* 6-layer stack of BN in Ab Bc Ca Ab Bc Ca stacking, bottom-up stacking notation, uppercase anions: rev-vdW-DF2 with spin-orbit coupling (remark: not checked against measurements) mean electrostatic potential at layer 2's atoms minus layer 1's (from the bottom) 163.0 mV, mean electrostatic potential at layer 3's atoms minus layer 2's (from the bottom) 143.3 mV, mean electrostatic potential at layer 4's atoms minus layer 3's (from the bottom) 141.8 mV, mean electrostatic potential at layer 5's atoms minus layer 4's (from the bottom) 140.0 mV, mean electrostatic potential at layer 6's atoms minus layer 5's (from the bottom) 107.9 mV
* 5-layer stack of WSe2 in AbA BcB CaC AcA CbC stacking, bottom-up stacking notation, uppercase anions: optB86b-vdW (remark: not checked against measurements) mean electrostatic potential at layer 2's atoms minus layer 1's (from the bottom) -41.1 mV, mean electrostatic potential at layer 3's atoms minus layer 2's (from the bottom) -50.0 mV, mean electrostatic potential at layer 4's atoms minus layer 3's (from the bottom) -1.7 mV, mean electrostatic potential at layer 5's atoms minus layer 4's (from the bottom) -57.7 mV
* 8-layer 3R-WS₂ (AbA BcB CaC AbA BcB CaC AbA BcB), bottom-up stacking notation, uppercase anions: rev-vdW-DF2 with spin-orbit coupling (remark: not checked against measurements) mean electrostatic potential at layer 2's atoms minus layer 1's (from the bottom) -51.8 mV, mean electrostatic potential at layer 3's atoms minus layer 2's (from the bottom) -60.7 mV, mean electrostatic potential at layer 4's atoms minus layer 3's (from the bottom) -60.8 mV, mean electrostatic potential at layer 5's atoms minus layer 4's (from the bottom) -60.8 mV, mean electrostatic potential at layer 6's atoms minus layer 5's (from the bottom) -60.8 mV, mean electrostatic potential at layer 7's atoms minus layer 6's (from the bottom) -60.9 mV
* a 5-layer stack of MoS2 in AbA CaC AcA CbC BcB stacking, sites lettered from the bottom, anions in capitals: HSE06 on r2SCAN+rVV10 geometries (remark: not checked against measurements) mean electrostatic potential at layer 2's atoms minus layer 1's (from the bottom) 56.2 mV, mean electrostatic potential at layer 3's atoms minus layer 2's (from the bottom) 0.2 mV, mean electrostatic potential at layer 4's atoms minus layer 3's (from the bottom) -51.2 mV, mean electrostatic potential at layer 5's atoms minus layer 4's (from the bottom) -7.5 mV